compound; space group; case; functional; calculated VBM–CBM gap [eV]; measured
orthorhombic BaSi₂; Pnma, orthorhombic; biaxially strained by -1.6% in the (010) plane; hybrid DFT (HSE06); 1.31; "unstrained BaSi2 (orthorhombic, BaSi2 type, Pnma): band gap = 1.3 eV (300 K, indirect; one of two listed values)"